Simulation summary

bare Ru(0001) versus amorphous SiO2 with 4.1 OH per nm², initial uptake of tricarbonyl(1,3-cyclohexadiene)ruthenium after the inhibitor acetic acid (100 Pa; a full layer wherever it stays), precursor at 10 Pa
functional: transition-state theory on optB88-vdW//r²SCAN+rVV10 (no better than guessing on published processes)
remark: r2SCAN+rVV10 missed its lab check on sticking probabilities; first steps on ideal surfaces, not a film's selectivity; one patch of a glass that a learned potential made; the slab has a lower form; this approach missed its lab check on selectivity; uptake on Ru(0001) is rough
log10 of the uptake rate on Ru(0001) over that on SiO2 (150 °C): -14.9